Calculated properties

Q: What does isotropic Eliashberg theory in r²SCAN give for Nb3BeC (space group Cmcm)?
A: The superconducting temperature by isotropic Eliashberg theory is 0.2 K.

Task: estimate the isotropic Eliashberg theory in r²SCAN result for orthorhombic ScZr2N3 (space group Immm, no. 71).
Answer: superconducting temperature by isotropic Eliashberg theory 3.0 K

Q: What does isotropic Eliashberg theory in PBEsol give for tetragonal Nb4ZnSi (space group P4/mcc, no. 124)?
A: The superconducting temperature by isotropic Eliashberg theory is 2.4 K.

Task: estimate the isotropic Eliashberg theory in r²SCAN result for B2 LaMg (space group Pm-3m).
Answer: superconducting temperature by isotropic Eliashberg theory 1.7 K